DFT results

Within LDA, Sr₄Mg₂Bi₃P in Cm is found to have an electron effective mass of 0.07 m_e.
A neutral vacancy on the Ti sublattice (VTi) in Ca₂TiO₄ in Fddd (28 atoms per supercell) was studied in r²SCAN (remark: doubtful: the run may have ended in a false, metastable or unconverged electronic or spin state), where its net spin moment of the cell equals 4 μB and its largest spin moment on one atom equals 0.968 μB.
Within HSE, the (100) face of LiSrBi in P4/nmm (slab thickness = 7.2 Å) is found to have an ionization potential of 3.28 eV.
Neutral antisite Re on the Zr sublattice (ReZr) in a sheet of ZrReS₄ (36 atoms per supercell) was studied in mBEEF, where its work function equals 5.93 eV.
Within HSE, the (11-20) face of BaSc₂S₃ in P-3m1 (slab thickness = 3.8 Å) is found to have a calculated band gap of 0.00 eV.
Within HSE, the (110) face of Ti₄RuFe₃ in P4/mmm (slab thickness = 4.2 Å) is found to have a calculated band gap of 0.00 eV.
Within HSE, the (11-20) face of SrNi₂F₆ in P-31m (slab thickness = 10.4 Å) is found to have an electron affinity of 2.81 eV.
Pt2Ag in P3 was studied in r²SCAN, where its density of states within about 0.4 eV of the Fermi level equals 0.773 states/eV per atom.
Within r²SCAN, the (110) surface of MnNi2Zn in Fm-3m (8.0 Å film) is found to have a magnetic moment of 1.21 μB/atom.
Mg2PdAu3Zn10 in Cm was studied in r²SCAN, where its mean distance from Pd to its 11 nearest neighbours equals 2.723 Å and its mean distance from Au to its 11 nearest neighbours equals 2.765 Å.
Within r2SCAN+SOC, the (001) face of Pd₅Al₂ in C2/c (slab thickness = 3.6 Å) (remark: doubtful) is found to have a density of states within about 0.2 eV of the Fermi level of 0.346 states/eV per atom.
LaAl in Cmcm was studied in r2SCAN+SOC, where its density of states within about 0.4 eV of the Fermi level equals 0.600 states/eV per atom.
Within r²SCAN, the (110) surface of ScAg4 in I4/m (9.2 Å film) is found to have a work function of 4.14 eV.
SrPbCu4O6 in C2/m was studied in MACE-MPA-0 (machine-learned potential), where its elastic Debye temperature equals 315.3 K.
Within r2SCAN+D4, a neutral native S interstitial (Sᵢ) in BSF in P2₁/m (24-atom supercell, referenced to the pure elements) (remark: doubtful: it includes the strain energy of another functional's geometry) is found to have a formation energy of 1.69 eV.
A neutral vacancy on the Tl sublattice (VTl) in BaTl₂Cr₂O₈ in R-3m (26 atoms per supercell) was studied in r²SCAN (remark: doubtful), where its net spin moment of the cell equals 0.125 μB and its largest spin moment on one atom equals 0.036 μB.